Simulation summary

We ran DFT-r2SCAN on BiPt5Fe [P4/mmm] and found that its bulk modulus is 172 GPa.

When Mg3Pd2Pt2 [C2/m] is calculated with DFT-r2SCAN, the colour parameter L* is 80, the color coordinate a* is 1, the CIELAB yellow-blue coordinate b* is 5 and the colour coordinate C* (CIELAB) is 5.